| crystal | space group | functional | result |
|---|---|---|---|
| KNpCl5 | C2/c | r2SCAN+rVV10 | sizes of spin moments (with spin-orbit coupling, Np) 2.68 μB |
| Mg2InCr3S8 | R-3m | DFT (r2SCAN) | electrons per atom (filled shells, In 5s) 0.9; band centre from the valence band top (filled shells, In 5s) -6.19 eV; electrons per atom (filled shells, In 5p) 1.6; electrons per atom (filled shells, Cr 3d) 4.6; band centre from the valence band top (filled shells, Cr 3d) -1.82 eV; electrons per atom (filled shells, S 3p) 4.9 |